Computed values

compound	symmetry	case	method	remark	result
m-hafnium(IV) oxide	-	scandium–silicon complex (Sc_Hf–Si_Hf), charge -2, spin 1/2, about C1 symmetry, nucleus: O with 3 Hf at 2.06 to 2.15 Å, 2.78 Å from the atom with the most spin	r2SCAN on HSE06 geometries	-	e²qQ/h for ¹⁷O -0.86 MHz; Voronoi atomic spin population ρ 0.034 electrons
ordered Hf0.5Zr0.5O2	Pc	aluminum–fluorine complex (Al_Zr–F_O), polar orthorhombic phase, Hf and Zr in alternate (001) planes, charge +1, spin 1/2, on the O site with 2 Hf and 1 Zr at a mean 2.11 Å, about C1 symmetry, nucleus: O with 1 Al at 1.89 Å, 1 Hf at 2.30 Å and 1 Zr at 2.60 Å, with the most spin	r2SCAN on HSE06 geometries	a lower, rearranged state exists	e²qQ/h for ¹⁷O -10.1 MHz; Voronoi atomic spin population ρ 0.657 electrons
monoclinic zirconium(IV) oxide	-	carbon–tantalum complex (C_O–Ta_Zr), charge 0, spin 1/2, on the O site with 4 Zr at a mean 2.21 Å, about C1 symmetry, nucleus: O with 3 Zr at 2.15 to 2.30 Å and 1 Ta at 2.28 Å, 2.63 Å from the atom with the most spin	r2SCAN on HSE06 geometries	this charge is never the stable one	e²qQ/h for ¹⁷O -1.57 MHz; Voronoi atomic spin population ρ 0.031 electrons
tetragonal germanium(IV) oxide	-	substitutional nickel on the germanium site (Ni_Ge), charge -2, spin 1, about D2h symmetry, nucleus: O with 2 Ge at 1.81 Å and 1 Ni at 1.99 Å, 1.99 Å from the atom with the most spin, mean of 4 alike	PBEsol on HSE06 geometries	the sign means little, as η is near 1	e²qQ/h for ¹⁷O -6.76 MHz